Simulation summary

1. an N dangling bond (backed by two Al and one Ga) near the interface of Si3N4 on the polar faces of Al0.25Ga0.75N, 0.8 Å into the Al0.25Ga0.75N from interface 2, the N face, (000-1), of Al0.25Ga0.75N against Si3N4, total charge +1, reaction: N-H + H on an anion → bare N + H2: HISS (remark: one path at one site in one model; not checked against measurements) E_initial w.r.t. isolated dangling bond (q = 0) + H2(g) + hole at the Al0.25Ga0.75N VB edge -6.50 eV
2. N dangling bond bonded to three Ga, close to the interface of SiO2 on polar Al0.25Ga0.75N faces, 1.0 Å into the Al0.25Ga0.75N from interface 2, the N face, (000-1), of Al0.25Ga0.75N against SiO2, total charge +1, reaction: N-H + H on an anion → bare N + H2: DFT-HSE06 (remark: one path at one site in one model; not checked against measurements) E_initial w.r.t. isolated dangling bond (q = 0) + H2(g) + hole at the Al0.25Ga0.75N VB edge -5.08 eV
3. Ga2Al≡N• dangling-bond center near the Al2O3/Al0.25Ga0.75N(0001) interface, 1.1 Å into the Al0.25Ga0.75N from interface 2, the N face, (000-1), of Al0.25Ga0.75N against Al2O3, total charge +1, reaction: among the atoms of N-H + H on an anion, a step that breaks N-H and O-H and forms N-H and O-H: DFT-HSE06 (remark: one path at one site in one model; not checked against measurements) E_initial w.r.t. isolated dangling bond (q = 0) + H2(g) + hole at the Al0.25Ga0.75N VB edge -3.78 eV, energy of the final configuration relative to an isolated uncharged dangling bond, H2 in vacuum and a hole at the valence-band maximum of Al0.25Ga0.75N -3.78 eV